Relaxed structures from a DFT study of these cases:
- an O vacancy with 2 N in place of 2 O beside it near the interface of amorphous Al2O3 on amorphous SiO2
- an O vacancy near the interface of amorphous Al2O3 on amorphous SiO2

They can include metastable forms and reference structures, such as a clean host or a free molecule. Learned potentials proposed many of the starting structures, and made any amorphous part.

A periodic cell (Al52N2O145Si35), relaxed in HSE06:
234
Lattice="11 0 0 0 11 0 0 0 24.3453" pbc="T T T"
Al 2.219 8.838 0.021
Al 5.509 1.024 0.052
Al 2.546 2.808 0.119
O 4.035 9.056 0.143
O 0.993 2.008 0.25
Si 7.131 7.412 0.242
O 4.142 2.064 0.43
Si 8.951 5.234 0.453
O 3.331 5.995 0.515
Al 6.071 4.852 0.67
Al 0.331 0.396 0.844
O 1.74 10.306 0.774
Al 10.631 2.973 0.868
Al 9.943 7.829 1.043
O 8.196 8.433 0.99
O 7.756 4.384 1.21
O 9.718 1.531 1.269
O 6.248 6.548 1.348
O 2.072 8.019 1.582
O 5.4 0.263 1.681
O 9.612 6.156 1.656
O 2.673 3.467 1.799
Al 4.515 9.727 1.763
O 5.528 3.95 2.035
Al 2.643 6.458 2.033
Al 4.246 2.817 2.117
O 10.684 8.69 2.305
O 0.018 3.714 2.414
O 5.854 8.726 2.365
Al 7.574 9.237 2.525
Al 1.424 9.481 2.508
Al 8.654 1.368 2.623
O 0.531 0.107 2.662
O 7.673 10.931 2.82
O 3.256 10.011 2.933
Al 7.231 4.131 3.005
Al 10.417 5.297 3.027
O 1.372 5.644 2.956
O 7.21 2.315 3.169
Al 1.682 3.869 3.199
Al 5.7 7.036 3.184
Al 6.035 0.919 3.276
O 3.913 6.679 3.35
O 4.434 1.925 3.628
O 8.528 8.341 3.645
O 8.848 4.544 3.747
O 6.357 5.464 3.915
Al 0.343 1.086 4.049
O 9.658 1.648 4.033
O 1.57 2.322 4.141
Al 10.378 8.196 4.054
O 1.125 8.738 4.233
O 3.074 4.236 4.439
O 10.315 6.439 4.383
Al 3.787 10.44 4.524
O 5.523 10.808 4.611
O 6.265 8.048 4.745
Al 3.367 5.884 4.91
Al 3.176 2.421 5.006
Al 9.254 2.648 5.421
Al 9.279 5.37 5.44
Al 8.041 8.272 5.35
O 3.551 8.885 5.359
O 0.204 0.086 5.515
O 2.889 0.531 5.504
O 10.558 3.821 5.625
Al 6.405 5.553 5.689
Al 1.891 8.404 5.727
O 9.849 8.738 5.724
Al 5.018 8.189 5.921
O 8.016 3.779 5.999
O 4.769 6.434 5.961
O 7.902 6.513 5.96
O 7.86 10.008 6.011
O 2.121 6.671 6.121
Al 6.358 10.855 6.205
Al 9.607 10.502 6.266
Al 1.567 0.205 6.605
O 9.339 1.383 6.66
O 6.335 1.452 6.718
O 3.246 2.778 6.677
O 5.748 4.34 6.817
O 10.216 5.791 7.083
O 5.468 9.469 7.097
Al 6.895 2.998 7.179
O 1.643 9.467 7.182
Al 10.863 4.17 7.287
O 1.122 1.458 7.779
Al 1.886 6.109 7.839
O 1.449 4.397 8
O 9.882 10.521 8.069
Al 10.322 1.359 8.218
Al 2.441 2.857 8.159
Al 4.896 4.829 8.25
Al 9.866 6.85 8.422
O 10.035 3.17 8.457
O 3.53 6.052 8.464
O 8.526 8.06 8.622
O 7.265 3.297 8.842
Al 5.414 9.744 8.835
Al 1.738 8.931 8.898
O 4.129 3.438 9.007
O 5.917 6.068 9.027
N 0.744 7.216 8.957
Al 8.619 9.773 9.046
O 7.011 10.561 9.067
O 3.555 8.739 9.174
O 8.737 5.723 9.286
Al 8.741 3.926 9.453
Al 7.396 6.917 9.548
Al 4.492 7.134 9.531
O 4.72 0.03 9.889
O 5.892 8.347 9.856
O 1.782 10.443 9.883
O 2.103 2.454 10.033
O 10.583 1.082 10.114
Al 6.448 0.589 10.514
Al 4.019 2.815 10.601
Al 1.28 0.986 10.735
O 9.161 9.963 10.683
Al 3.377 10.153 10.694
O 8.019 1.333 10.801
Al 0.667 6.938 10.865
O 9.543 3.899 11.021
Si 9.345 0.492 11.083
O 4.206 6.664 11.193
O 7.515 7.342 11.296
O 1.906 8.069 11.272
O 5.494 2.09 11.355
O 10.126 7.374 11.372
Al 1.576 3.683 11.479
Al 6.016 8.508 11.701
O 2.728 0.418 11.911
N 3.297 3.766 11.893
O 4.131 9.043 11.897
O 6.422 10.342 11.933
O 1.132 5.43 12.013
Si 3.273 7.65 12.035
O 0.754 2.286 12.188
Si 8.839 7.165 12.278
O 7.307 3.785 12.36
Si 8.874 4.16 12.447
O 9.87 0.658 12.61
Si 6.193 2.738 12.762
O 8.901 5.689 12.931
Si 10.575 1.931 13.31
O 2.785 7.039 13.444
O 6.034 7.985 13.356
Si 3.132 0.522 13.531
O 6.782 1.441 13.516
O 9.655 3.229 13.526
Si 3.542 3.508 13.506
O 8.648 8.226 13.476
Si 6.212 10.932 13.484
Si 1.736 5.818 13.62
O 5.149 3.499 13.739
O 4.622 10.973 13.774
O 3.043 2.047 14.018
O 2.537 4.566 14.255
Si 7.248 8.445 14.286
O 2.04 10.703 14.391
O 0.499 6.229 14.55
O 7.044 10.055 14.532
O 0.152 1.498 14.727
Si 1.044 0.385 15.492
O 7.325 7.666 15.663
Si 10.998 6.348 16.109
O 0.098 10.298 16.166
O 9.705 5.416 16.366
O 10.553 7.852 16.475
O 1.924 1.095 16.62
O 1.22 5.885 17.037
Si 6.923 7.693 17.216
Si 10.737 9.221 17.309
O 5.452 7.061 17.369
O 8.287 0.991 17.648
O 1.604 3.425 17.697
O 7.029 9.261 17.693
Si 8.913 5.374 17.791
O 8.316 3.852 17.865
O 7.843 6.572 17.919
O 3.106 7.838 17.874
Si 1.882 1.884 18.015
Si 1.914 4.94 18.144
O 3.502 5.286 18.124
O 9.45 9.708 18.134
Si 4.21 6.738 18.318
Si 8.029 10.453 18.26
O 0.851 9.03 18.441
Si 8.126 2.387 18.545
O 3.307 1.753 18.766
O 9.954 5.803 18.946
Si 2.349 8.785 18.924
O 0.784 1.185 19.004
O 3.141 10.174 18.973
O 6.603 2.228 19.095
O 1.302 5.145 19.634
O 7.42 10.807 19.729
Si 3.462 0.51 19.797
O 9.158 2.357 19.81
O 4.631 6.918 19.881
Si 6.428 1.03 20.183
O 4.951 0.449 20.312
Si 10.861 5.577 20.265
O 2.39 8.045 20.357
Si 0.832 1.052 20.642
O 2.377 0.685 21.002
O 9.967 4.54 21.118
Si 3.697 7.444 21.112
O 0.401 2.48 21.239
Si 9.852 2.954 21.162
O 10.79 0.021 21.269
O 0.138 6.759 21.29
O 6.74 1.7 21.594
O 4.407 8.712 21.84
O 9.9 8.815 22.063
O 3.447 6.289 22.184
O 9.049 2.468 22.469
Si 0.079 7.792 22.52
Si 9.905 10.366 22.48
O 8.396 10.951 22.516
Si 7.824 1.444 22.753
O 1.529 8.424 22.861
Si 5.068 9.23 23.189
O 5.393 10.771 23.221
O 2.711 4.001 23.26
Si 3.667 5.279 23.446
O 5.243 4.867 23.538
O 6.308 8.244 23.527
O 8.021 6.238 23.885
O 10.588 7.213 23.94
O 10.467 10.515 23.958
O 7.075 1.721 24.15
O 10.019 4.244 24.218

A periodic cell (Al52N2O145Si35), relaxed in HSE06:
234
Lattice="11 0 0 0 11 0 0 0 24.3453" pbc="T T T"
Al 5.393 1.059 0.062
Al 2.422 2.828 0.057
O 0.857 2.026 0.218
O 3.892 8.955 0.216
Si 6.973 7.482 0.281
O 4.067 2.175 0.422
O 2.954 6.091 0.363
Si 8.742 5.238 0.466
Al 5.852 4.878 0.63
O 2.119 10.61 0.611
Al 0.412 0.394 0.834
Al 10.425 2.916 0.825
O 7.509 4.427 1.193
O 5.916 6.603 1.197
Al 9.747 7.793 1.193
O 7.986 8.366 1.232
O 9.609 1.423 1.25
O 1.72 8.133 1.541
Al 3.645 10.251 1.519
O 5.1 0.24 1.667
O 2.484 3.497 1.713
O 9.41 6.101 1.695
Al 2.284 6.474 1.902
Al 4.072 2.929 2.125
O 5.299 4.129 2.099
O 10.771 3.612 2.401
Al 8.483 1.298 2.593
O 10.396 8.553 2.577
O 0.449 10.9 2.563
O 1.089 5.588 2.839
Al 7.32 9.126 2.84
Al 1.129 9.244 2.827
O 7.453 10.876 2.785
Al 5.306 6.853 2.933
O 5.709 8.523 2.95
O 7.033 2.308 3.04
Al 7.028 4.177 3.039
Al 10.202 5.213 3.046
Al 1.424 3.75 3.11
O 2.953 9.951 3.095
Al 5.868 0.888 3.225
O 3.551 6.583 3.21
O 4.314 1.956 3.57
O 8.646 4.462 3.762
O 1.485 2.095 3.94
O 6.225 5.668 3.919
Al 0.225 0.909 3.973
O 9.528 1.463 4.017
O 8.254 8.373 4.081
O 2.735 4.117 4.283
Al 10.088 8.042 4.327
O 10.153 6.294 4.433
O 0.915 8.554 4.432
Al 3.764 10.313 4.602
O 5.457 10.831 4.638
Al 2.994 5.769 4.752
Al 3.039 2.37 4.901
O 2.909 0.551 5.537
Al 9.366 2.457 5.477
O 10.737 3.551 5.521
Al 9.105 5.235 5.478
O 0.19 10.934 5.461
O 3.488 8.839 5.558
O 4.338 5.7 5.826
Al 6.146 5.962 5.772
Al 7.86 8.221 5.842
Al 1.79 8.336 5.88
O 7.887 6.409 5.972
O 9.742 8.588 6.048
O 1.936 6.604 6.088
Al 6.338 0.034 6.204
O 8.319 3.675 6.166
O 7.792 10.045 6.196
O 6.008 7.751 6.339
Al 9.6 10.402 6.41
O 6.409 1.677 6.527
O 3.347 3.029 6.547
Al 1.552 0.139 6.573
O 9.447 1.231 6.734
Al 4.58 8.573 6.897
O 6.057 4.567 6.975
O 10.151 5.601 7.016
Al 7.014 3.123 7.178
Al 10.892 4.034 7.178
Al 4.317 4.466 7.233
O 1.606 9.475 7.265
O 5.303 10.113 7.348
O 1.233 1.459 7.68
O 1.479 4.33 7.822
Al 1.849 6.046 7.812
Al 2.491 2.84 8.168
O 10.099 10.431 8.164
Al 10.471 1.283 8.269
O 3.546 5.827 8.322
Al 9.831 6.725 8.311
O 10.121 3.071 8.457
O 3.672 8.316 8.473
O 8.565 7.992 8.721
O 4.206 3.403 8.761
N 0.672 7.076 8.85
O 7.414 2.885 8.906
Al 1.994 8.976 8.976
Al 5.92 10.01 8.98
O 7.458 10.79 9.029
O 8.65 5.571 9.194
Al 8.884 9.7 9.205
Al 4.523 6.888 9.396
Al 8.893 3.798 9.515
O 5.86 5.67 9.697
Al 7.379 6.749 9.66
O 5.96 8.34 9.719
O 2.317 10.667 9.736
O 5.178 0.358 9.868
Al 6.874 1.42 9.932
O 1.903 2.698 9.872
O 10.819 0.998 10.136
Al 4.895 4.027 10.254
Al 1.497 1.185 10.671
Al 0.662 6.99 10.7
Al 3.789 10.783 10.742
O 8.376 1.54 10.836
O 1.893 8.31 10.76
O 9.322 10.021 10.846
O 9.79 4.077 11.004
O 5.939 2.697 11.055
O 4.033 6.867 11.064
Si 9.581 0.552 11.176
Al 1.846 3.829 11.261
O 7.609 7.389 11.312
O 10.24 7.578 11.387
N 3.604 4.03 11.56
Al 6.106 8.576 11.634
O 4.157 9.29 11.614
Si 3.172 8.001 11.746
O 1.264 5.592 11.849
O 2.862 0.759 11.879
O 6.592 10.275 11.9
O 1.005 2.514 12.177
Si 8.955 7.34 12.291
O 7.649 3.996 12.444
Si 9.198 4.368 12.467
Si 6.48 2.953 12.612
O 10.147 0.835 12.666
O 9.19 5.89 12.958
O 2.515 7.527 13.142
Si 3.821 3.844 13.201
Si 6.344 0.045 13.302
O 6.929 1.557 13.274
Si 10.864 2.144 13.307
O 5.984 8.035 13.283
Si 1.831 6.07 13.419
Si 3.299 0.901 13.485
O 9.972 3.452 13.547
O 5.403 3.746 13.524
O 8.621 8.376 13.472
O 4.75 0.249 13.557
O 3.248 2.449 13.872
O 2.907 4.993 13.944
Si 7.175 8.561 14.223
O 2.273 0.029 14.365
O 0.649 6.227 14.495
O 6.989 10.17 14.498
O 0.367 1.719 14.765
Si 1.204 0.543 15.48
O 7.23 7.746 15.585
Si 0.081 6.378 16.025
O 0.272 10.355 16.001
O 9.784 5.453 16.33
O 10.637 7.904 16.311
O 2.011 1.152 16.715
O 1.25 5.938 17.035
Si 10.804 9.288 17.121
Si 6.921 7.742 17.151
O 5.47 7.094 17.399
O 8.266 1.062 17.583
O 7.041 9.304 17.648
Si 8.954 5.424 17.734
O 1.612 3.48 17.767
O 7.884 6.623 17.797
O 8.351 3.898 17.863
O 3.127 7.926 17.852
O 9.485 9.801 17.879
Si 1.925 1.949 18.098
Si 8.063 10.498 18.149
Si 1.912 5.009 18.171
O 3.497 5.362 18.175
Si 4.209 6.817 18.328
O 0.839 9.088 18.328
Si 8.142 2.425 18.526
O 3.344 1.84 18.866
O 9.937 5.874 18.935
Si 2.313 8.854 18.878
O 3.075 10.255 18.987
O 0.831 1.228 19.084
O 6.643 2.248 19.142
O 1.274 5.225 19.652
O 7.524 10.81 19.664
Si 3.492 0.547 19.834
O 9.185 2.329 19.784
O 4.592 7.032 19.896
O 5.01 0.373 20.236
Si 6.485 0.976 20.151
Si 10.812 5.6 20.263
O 2.298 8.108 20.312
Si 0.88 1.075 20.718
O 2.438 0.739 21.075
O 9.915 4.523 21.06
Si 3.582 7.486 21.091
Si 9.823 2.942 21.151
O 0.369 2.476 21.317
O 10.877 0.004 21.369
O 0.026 6.712 21.382
O 6.753 1.523 21.62
O 4.269 8.691 21.929
O 3.267 6.259 22.059
O 9.825 8.818 22.086
O 8.977 2.497 22.453
Si 10.947 7.758 22.591
Si 9.989 10.338 22.562
O 8.523 10.978 22.749
Si 7.816 1.424 22.81
O 1.413 8.387 22.861
O 2.499 3.997 23.174
Si 4.905 9.25 23.275
O 5.097 10.818 23.265
Si 3.411 5.306 23.361
O 4.976 4.874 23.536
O 6.267 8.423 23.573
O 7.867 6.309 23.917
O 10.432 7.287 24.05
O 10.694 10.332 24.017
O 6.984 1.701 24.166
O 9.793 4.227 24.232
Al 2.064 8.915 24.324

A periodic cell (Al52N2O145Si35, charge -1, net moment 1 μB), relaxed in HSE06:
234
Lattice="11 0 0 0 11 0 0 0 24.3453" pbc="T T T"
Al 2.231 8.823 0.033
Al 5.508 1.012 0.074
Al 2.559 2.821 0.122
O 4.046 9.044 0.147
Si 7.144 7.409 0.238
O 1.012 2.014 0.251
O 4.149 2.065 0.43
Si 8.958 5.227 0.447
O 3.34 6.003 0.501
Al 6.075 4.851 0.66
Al 0.353 0.398 0.835
O 1.743 10.289 0.774
Al 10.639 2.965 0.865
O 8.202 8.433 0.988
Al 9.942 7.822 1.072
O 7.76 4.371 1.185
O 9.724 1.52 1.252
O 6.265 6.537 1.335
O 9.62 6.145 1.65
O 2.07 7.999 1.585
O 5.393 0.243 1.686
O 2.686 3.477 1.8
Al 4.525 9.703 1.77
O 5.534 3.948 2.02
Al 2.653 6.441 2.037
Al 4.253 2.82 2.121
O 10.688 8.695 2.317
O 0.029 3.699 2.407
O 5.86 8.7 2.356
Al 7.571 9.219 2.537
Al 1.427 9.468 2.519
Al 8.649 1.353 2.601
O 0.542 0.105 2.651
O 7.671 10.915 2.811
O 1.377 5.626 2.945
O 3.257 9.969 2.924
Al 7.241 4.117 2.993
Al 10.427 5.279 3.02
O 7.205 2.301 3.143
Al 1.689 3.856 3.21
Al 5.708 7.013 3.205
Al 6.026 0.905 3.283
O 3.923 6.641 3.347
O 4.441 1.917 3.616
O 8.534 8.309 3.632
O 8.855 4.537 3.717
O 6.367 5.437 3.906
Al 0.331 1.075 4.046
O 9.65 1.649 4.003
O 1.564 2.309 4.135
Al 10.389 8.185 4.068
O 1.137 8.713 4.245
O 10.332 6.425 4.368
O 3.074 4.204 4.456
Al 3.78 10.369 4.524
O 5.505 10.778 4.593
O 6.269 8.037 4.728
Al 3.391 5.85 4.931
Al 3.178 2.362 4.994
Al 8.04 8.242 5.341
O 2.827 0.459 5.433
Al 9.209 2.643 5.391
Al 9.307 5.365 5.434
O 3.567 8.82 5.354
O 0.163 0.047 5.482
O 10.518 3.806 5.594
Al 6.456 5.453 5.69
Al 1.903 8.359 5.745
O 9.837 8.711 5.721
O 7.938 3.777 5.931
O 7.913 6.486 5.936
Al 5.037 8.139 5.931
O 4.809 6.388 5.951
O 7.848 9.986 5.965
O 2.15 6.63 6.121
Al 9.579 10.491 6.247
Al 6.346 10.821 6.193
Al 1.531 0.157 6.578
O 9.295 1.381 6.622
O 6.329 1.428 6.656
O 3.335 2.612 6.668
O 5.721 4.304 6.826
O 10.223 5.752 7.057
O 5.469 9.442 7.08
Al 6.864 2.962 7.166
O 1.649 9.438 7.18
Al 10.903 4.134 7.253
O 1.067 1.443 7.685
O 1.528 4.324 7.857
Al 1.898 6.059 7.858
O 9.848 10.521 8.034
Al 2.508 2.77 8.132
Al 10.305 1.353 8.181
Al 4.905 4.845 8.262
O 10.041 3.165 8.419
Al 9.887 6.841 8.388
O 3.539 6.069 8.501
O 8.534 8.055 8.581
O 7.292 3.267 8.803
Al 5.398 9.73 8.824
N 0.732 7.193 8.89
Al 1.738 8.861 8.914
O 4.14 3.486 9.003
O 5.94 6.079 9
Al 8.598 9.765 9.023
O 6.996 10.571 9.025
O 8.739 5.72 9.238
O 3.581 8.726 9.156
Al 8.75 3.929 9.411
Al 7.417 6.924 9.524
Al 4.525 7.146 9.538
O 5.931 8.353 9.82
O 4.71 0.003 9.875
O 2.351 2.097 9.85
O 1.73 10.328 9.945
O 10.576 1.071 10.065
Al 6.417 0.565 10.505
Al 3.898 2.789 10.564
Al 1.287 0.973 10.705
O 9.151 9.95 10.652
Al 3.362 10.171 10.697
O 7.993 1.304 10.804
Al 0.666 6.705 10.825
Si 9.341 0.481 11.044
O 9.466 3.89 11.006
O 1.995 7.772 11.159
O 5.426 2.091 11.312
O 4.487 6.791 11.288
O 7.52 7.308 11.28
O 10.146 7.316 11.319
Al 1.37 3.952 11.461
Al 5.94 8.377 11.687
N 3.131 3.781 11.833
O 2.684 0.392 11.933
O 4.048 9.071 11.924
O 6.369 10.301 11.91
O 0.723 2.353 12.076
Si 3.315 7.614 12.057
Si 8.862 7.145 12.241
O 7.249 3.792 12.365
Si 8.817 4.154 12.436
O 1.008 5.504 12.357
O 9.904 0.648 12.559
Si 6.125 2.732 12.706
O 8.887 5.679 12.931
Si 10.585 1.956 13.221
Si 3.448 3.516 13.441
O 6.045 7.975 13.375
O 8.672 8.216 13.441
Si 6.18 10.916 13.443
Si 3.108 0.513 13.532
O 6.722 1.438 13.466
O 9.617 3.209 13.492
O 2.865 7.059 13.497
O 5.061 3.501 13.646
Si 1.776 5.885 13.786
O 4.598 10.969 13.793
O 2.987 2.047 13.986
O 2.585 4.591 14.332
Si 7.28 8.461 14.256
O 2.035 10.696 14.433
O 7.056 10.07 14.49
O 0.165 1.527 14.649
O 0.634 6.392 14.786
Si 1.021 0.435 15.47
O 7.374 7.72 15.666
O 0.052 10.387 16.194
Si 0.023 6.46 16.276
O 9.754 5.474 16.459
O 1.887 1.171 16.6
O 10.499 7.94 16.631
Si 6.958 7.743 17.21
O 1.196 6.027 17.278
O 5.487 7.095 17.371
Si 10.732 9.345 17.38
O 8.253 1.062 17.69
O 1.62 3.502 17.701
O 7.066 9.309 17.704
O 8.294 3.911 17.901
Si 8.921 5.422 17.853
O 3.148 7.897 17.862
Si 1.861 1.948 17.993
O 7.872 6.639 17.956
O 3.511 5.34 18.204
O 9.472 9.837 18.247
Si 1.925 4.983 18.252
Si 4.241 6.792 18.324
Si 8.016 10.521 18.301
O 0.908 9.174 18.457
Si 8.101 2.453 18.587
O 3.277 1.786 18.758
Si 2.393 8.837 18.919
O 0.748 1.261 18.975
O 9.937 5.796 19.048
O 3.24 10.194 18.995
O 6.58 2.31 19.148
O 1.301 5.079 19.749
Si 3.447 0.559 19.802
O 7.355 10.866 19.751
O 9.129 2.418 19.855
O 4.671 6.985 19.884
Si 6.4 1.106 20.229
Si 10.863 5.561 20.349
O 2.402 8.058 20.335
O 4.908 0.582 20.392
Si 0.788 1.076 20.604
O 2.321 0.682 20.972
Si 3.708 7.47 21.109
O 10.716 0.045 21.183
Si 9.84 2.967 21.218
O 9.958 4.554 21.228
O 0.387 2.488 21.256
O 0.165 6.763 21.335
O 6.753 1.747 21.643
O 4.404 8.737 21.847
O 9.925 8.83 22.055
O 3.465 6.298 22.166
Si 9.902 10.388 22.443
O 9.068 2.438 22.526
Si 0.103 7.822 22.539
O 8.376 10.931 22.52
Si 7.828 1.428 22.794
O 1.562 8.44 22.854
Si 5.078 9.23 23.197
O 5.405 10.77 23.23
O 2.726 4.006 23.252
Si 3.678 5.288 23.434
O 5.255 4.874 23.523
O 6.318 8.238 23.519
O 8.048 6.246 23.876
O 10.518 10.587 23.887
O 10.616 7.262 23.964
O 7.086 1.691 24.195
O 10.038 4.246 24.217

A periodic cell (Al52N2O145Si35, charge -2), relaxed in HSE06:
234
Lattice="11 0 0 0 11 0 0 0 24.3453" pbc="T T T"
Al 2.226 8.836 0.028
Al 5.493 1.022 0.083
Al 2.55 2.842 0.115
O 4.041 9.061 0.148
O 1.007 2.03 0.243
Si 7.138 7.425 0.223
O 4.136 2.079 0.424
Si 8.944 5.237 0.433
O 3.329 6.023 0.478
Al 6.056 4.865 0.646
Al 0.349 0.411 0.822
O 1.733 10.3 0.763
Al 10.628 2.97 0.857
O 8.192 8.45 0.976
Al 9.928 7.832 1.076
O 9.714 1.523 1.234
O 7.739 4.381 1.153
O 6.256 6.549 1.31
O 9.606 6.154 1.633
O 2.061 8.01 1.575
O 5.373 0.255 1.688
O 2.677 3.498 1.789
Al 4.512 9.714 1.774
O 5.519 3.958 2
Al 2.642 6.449 2.02
Al 4.239 2.833 2.122
O 5.849 8.704 2.335
O 10.678 8.71 2.312
O 0.023 3.702 2.394
Al 7.556 9.226 2.535
Al 1.415 9.477 2.519
O 0.534 0.118 2.636
Al 8.635 1.357 2.584
O 7.657 10.921 2.796
O 1.365 5.633 2.92
O 3.239 9.981 2.917
Al 7.228 4.124 2.973
Al 10.417 5.282 3.001
O 7.192 2.308 3.116
Al 1.68 3.864 3.207
Al 5.696 7.022 3.196
Al 6.012 0.917 3.288
O 3.914 6.644 3.319
O 4.435 1.933 3.613
O 8.525 8.308 3.614
O 8.841 4.546 3.671
O 6.355 5.444 3.878
Al 0.323 1.082 4.039
O 9.639 1.65 3.979
O 1.561 2.313 4.12
Al 10.382 8.184 4.063
O 1.126 8.719 4.238
O 10.316 6.425 4.341
O 3.063 4.21 4.444
Al 3.763 10.374 4.522
O 5.488 10.773 4.575
O 6.255 8.05 4.7
Al 3.377 5.862 4.912
Al 3.168 2.368 5.003
Al 8.028 8.244 5.326
O 3.551 8.821 5.33
O 2.811 0.473 5.416
Al 9.2 2.633 5.378
Al 9.283 5.352 5.404
O 0.153 0.05 5.465
O 10.513 3.79 5.545
Al 6.433 5.462 5.667
O 9.824 8.707 5.707
Al 1.887 8.372 5.752
O 7.933 3.787 5.885
O 4.805 6.398 5.907
O 7.892 6.488 5.899
Al 5.024 8.148 5.911
O 7.838 9.989 5.925
O 2.143 6.633 6.071
Al 9.566 10.493 6.232
Al 6.338 10.818 6.184
Al 1.52 0.168 6.575
O 6.334 1.447 6.563
O 9.277 1.374 6.596
O 3.343 2.604 6.676
O 5.695 4.297 6.779
O 10.191 5.729 6.992
O 5.456 9.449 7.048
Al 6.852 2.969 7.118
Al 10.898 4.126 7.212
O 1.653 9.467 7.17
O 1.046 1.458 7.664
O 1.526 4.319 7.789
Al 1.892 6.057 7.813
O 9.815 10.524 8.009
Al 2.512 2.778 8.147
Al 10.288 1.354 8.169
Al 4.905 4.821 8.245
Al 9.869 6.863 8.293
O 10.014 3.166 8.366
O 3.54 6.049 8.437
O 8.503 8.063 8.504
O 7.269 3.281 8.748
N 0.705 7.232 8.733
Al 5.33 9.696 8.808
O 5.941 6.07 8.94
Al 1.744 8.851 8.924
O 4.126 3.503 9.031
Al 8.553 9.764 8.986
O 6.944 10.562 8.975
O 3.596 8.693 9.053
O 8.735 5.731 9.159
Al 8.73 3.946 9.358
Al 7.412 6.926 9.474
Al 4.516 7.131 9.478
O 2.381 2.064 9.834
O 5.93 8.329 9.78
O 4.676 10.968 9.874
O 10.551 1.063 10.024
O 1.728 10.321 9.972
Al 6.374 0.526 10.486
Al 3.845 2.837 10.614
Al 0.659 6.502 10.587
O 9.126 9.927 10.609
Al 1.257 1.035 10.723
O 7.957 1.258 10.771
Al 3.331 10.222 10.762
Si 9.321 0.458 11.005
O 9.378 3.854 10.957
O 1.975 7.633 11.007
O 4.515 6.794 11.237
O 7.542 7.287 11.226
O 5.386 2.057 11.298
O 10.202 7.217 11.269
Al 1.325 4.167 11.586
Al 5.903 8.283 11.651
N 3.114 3.8 11.929
O 3.953 9.021 11.905
O 6.317 10.237 11.877
O 2.664 0.422 11.976
O 0.699 2.373 12.018
Si 3.248 7.535 11.973
Si 8.902 7.098 12.175
O 7.197 3.772 12.324
Si 8.768 4.125 12.393
O 9.916 0.623 12.506
Si 6.126 2.667 12.68
O 8.839 5.648 12.895
O 0.862 5.124 12.997
Si 10.57 1.962 13.153
O 6.058 7.907 13.343
O 6.757 1.363 13.4
O 9.529 3.147 13.443
O 2.841 6.969 13.405
O 8.695 8.174 13.384
Si 6.168 10.861 13.405
Si 3.494 3.515 13.528
Si 3.098 0.527 13.57
O 5.105 3.38 13.692
O 4.591 10.959 13.791
Si 1.884 5.788 14.016
O 2.968 2.048 14.054
Si 7.304 8.406 14.201
O 7.05 10.009 14.448
O 2.034 10.703 14.484
O 0.133 1.528 14.595
O 2.897 4.631 14.566
O 0.999 6.527 15.141
Si 0.982 0.474 15.454
O 7.404 7.693 15.636
O 0.01 10.439 16.21
O 9.923 5.479 16.546
Si 0.151 6.538 16.479
O 1.808 1.258 16.589
O 10.495 7.984 16.762
Si 7.037 7.72 17.188
O 5.574 7.057 17.408
Si 10.759 9.42 17.429
O 8.285 1.068 17.726
O 1.635 3.587 17.744
O 1.183 6.184 17.659
O 7.16 9.288 17.693
O 3.25 7.931 17.839
O 8.347 3.899 17.875
Si 9.003 5.399 17.879
O 7.971 6.634 17.937
Si 1.825 2.014 17.985
O 3.544 5.37 18.33
Si 8.043 10.526 18.331
Si 1.958 5.014 18.423
Si 4.31 6.813 18.351
O 1.012 9.297 18.428
O 9.528 9.897 18.356
Si 8.133 2.468 18.601
O 3.242 1.792 18.735
Si 2.472 8.864 18.887
O 0.705 1.334 18.966
O 3.369 10.189 19.012
O 6.605 2.346 19.151
O 9.936 5.697 19.157
O 7.299 10.873 19.744
Si 3.447 0.583 19.788
O 9.131 2.459 19.899
O 1.333 4.969 19.924
O 4.738 7.051 19.908
Si 6.395 1.149 20.232
O 2.424 8.053 20.291
O 4.881 0.712 20.431
Si 10.883 5.51 20.447
Si 0.759 1.077 20.581
O 2.284 0.645 20.926
O 10.667 0.048 21.133
Si 3.722 7.499 21.101
O 0.391 2.464 21.3
Si 9.848 2.956 21.28
O 9.977 4.54 21.367
O 0.178 6.768 21.36
O 6.785 1.771 21.647
O 4.378 8.776 21.854
O 9.928 8.834 22.048
O 3.47 6.316 22.146
Si 9.89 10.395 22.419
Si 0.114 7.842 22.544
O 8.351 10.902 22.522
O 9.091 2.388 22.578
Si 7.825 1.405 22.813
O 1.575 8.464 22.837
O 2.718 4.022 23.238
Si 5.07 9.252 23.2
O 5.399 10.79 23.229
Si 3.671 5.305 23.414
O 5.246 4.885 23.502
O 6.309 8.253 23.502
O 10.53 10.626 23.845
O 8.054 6.27 23.857
O 10.636 7.298 23.976
O 7.08 1.679 24.208
O 10.03 4.258 24.216
